optB88-vdW//rev-vdW-DF2 run on SiH₂F₂ on Mo(321) (remark: the same calculation in rev-vdW-DF2 missed its lab check on binding energies; some starts fell apart, so it may be short-lived) finished: free energy of adsorption with harmonic vibrational contributions at 200 °C and 10 Pa = -0.75 eV, free energy of adsorption with harmonic vibrational contributions at 300 °C and 10 Pa = -0.50 eV, free energy of adsorption with harmonic vibrational contributions at 400 °C and 10 Pa = -0.26 eV